phenol adsorbed on bare TiN(100), coverage 0.86 per nm², intact by vdW-DF2 → shortest adsorbate–surface O–Ti distance 2.47 Å
O<sub>2</sub> adsorbate on the clean (0001) surface of titanium, coverage 0.84 per nm², reacted: split into 2 × O (on Ti), 1 O-O bond opened by r2SCAN+rVV10 (remark: the slab's magnetism is unchecked; the slab's magnetism is probably much exaggerated) → shortest adsorbate–surface O–Ti distance 1.92 Å
SiMe3(OH) adsorbed on bare C54-TiSi2(001), not dissociated, surface concentration 0.64E14 cm-2 by rev-vdW-DF2 (remark: the thin slab distorts; the surface is metastable, as it has a lower form) → shortest adsorbate–surface O–Ti distance 2.15 Å
HCOOH adsorbate on the clean (110) face of rutile-structured TiO<sub>2</sub>, not dissociated, surface concentration 0.87E14 cm-2 by r2SCAN+rVV10 (remark: at best metastable, as a reacted form is lower in r2SCAN+rVV10) → shortest adsorbate–surface O–Ti distance 2.08 Å, H-bond distance (shortest), adsorbate O-H donor, H···O acceptor 1.41 Å, largest Δr(O–H) upon adsorption 0.091 Å, largest Δr(C–O) upon adsorption -0.067 Å, largest Δr(C–H) upon adsorption -0.003 Å